Computed values

Q: What does DFT (r2SCAN) give for F bound to the Hf vacancy in HfN [Fm-3m] (F coordinated by 3 Hf and 4 N)?
A: The closest F-Hf contact is 2.15 Å, the closest F-N contact is 2.19 Å and the distance from F to the nearest ideal Hf lattice site (vacant) is 1.33 Å.